First-principles data

At the r²SCAN level, NaSb(SO4)2 in C2/m shows a volume of 13.9 Å³/atom.
At the r²SCAN level, Ba3Cu2RuO9 in P-3m1 shows a magnetic moment of 0.12 μB/atom.
At the r2SCAN + SOC level, Sr2PaNpO8 in P2/m shows a valence spin splitting of 0.00 meV, a valence spin splitting coefficient α of 0.00 eV Å, a conduction spin splitting of 0.00 meV and a conduction spin splitting coefficient α of 0.00 eV Å.
At the r²SCAN level, NbMoPt14 in P4/mmm shows a mean Bader charge (Nb) of 1.76 e, a mean Bader charge (Mo) of 1.33 e and a mean Bader charge (Pt) of -0.22 e.
At the r²SCAN level, LaYRh in P21/c shows a plasma frequency of 2.27 eV, a rms Fermi velocity of 2.90 ×10⁵ m/s, a resistivity times mean free path of 29.3 ×10⁻¹⁶ Ω m², a lowest plasma frequency of 1.99 eV, a highest plasma frequency of 2.52 eV and a resistivity times mean free path along best axis of 24.6 ×10⁻¹⁶ Ω m².
According to r2SCAN+rVV10, AgGaP2S6 in Pbca has an energy above hull of 0.0 meV/atom, a cohesive energy of 3.59 eV/atom and a density of 3.18 g/cm³.
At the r²SCAN level, Ti3Ir2Au in P4/mmm shows a states at Fermi level with spin-orbit coupling of 0.74 per eV per atom.
At the r²SCAN level, La3MnFeS7 in P63 shows a gap slope with pressure of 0.7 meV/GPa, a calculated gap slope with log volume of -0.04 eV, a calculated least direct gap slope with log volume of -0.08 eV, a log moment slope with log volume of 0.17 and a hydrostatic bulk modulus of 59.2 GPa.